First-principles data

[PBE] orthorhombic RhMnSi in Pnma: formation energy per atom = -0.56 eV per atom
[PBE] tetragonal silica in I-4: magnetic moment per atom = 0.00 μ_B/atom
[r2SCAN] SrAl2S4 in Fdd2: ρ = 2.71 g/cm^3, energy above the convex hull of competing phases = 42 meV per atom, E_coh = 4.63 eV per atom
[r2SCAN+rVV10] triclinic NaH2F3 in P-1: cell volume per atom = 10.3 Å3/atom
[a learned potential, which relaxed it where DFT didn't] tetragonal Cu3Tl2O4 in I4/mmm: volume after relaxation with a machine-learning potential only = 16.69 Å3/atom, ML-potential formation energy at its own relaxed geometry = -0.637 eV per atom, energy above hull (E_hull) from relaxation with only a machine learning interatomic potential = 69 meV per atom
[r2SCAN+rVV10] TlCaBr3 in Cmcm: formation energy per atom = -1.78 eV per atom
[r2SCAN+U] RbLaO2 in R-3m: magnetic moment per atom = 0.00 μ_B/atom
[r2SCAN] orthorhombic ordered UGe1.5Si1.5 in Pmmm: magnetic moment per atom = 0.00 μ_B/atom
[PBE] Th3P4-type Ce3S4: bulk modulus K = 69 GPa
[r2SCAN+rVV10] trigonal Ra2RbSbBr2 in P-3m1: cell volume per atom = 43.7 Å3/atom
[HSE06] trigonal Al2BO3F3 in P321: calculated minimum direct band gap = 9.12 eV
[PBE] trigonal BiTa in P-3m1: magnetic moment per atom = 0.00 μ_B/atom
[r2SCAN] rhombohedral TiFeRa2O6 in R-3m: magnetic moment per atom = 0.00 μ_B/atom
[r2SCAN] hexagonal GaZnCa in P63/mmc: formation energy per atom = -0.46 eV per atom
[r2SCAN] cubic FeAgRb2F6 in Fm-3m: ρ = 4.59 g/cm^3, energy above the convex hull of competing phases = -18 meV per atom, E_coh = 4.00 eV per atom
[r2SCAN] tetragonal MnCs4PF3 in P4/nmm: formation energy per atom = -2.12 eV per atom